Co4Be16Al3 in P-43m | DFT (r2SCAN) | cell volume per atom: 9.1 Å³ per atom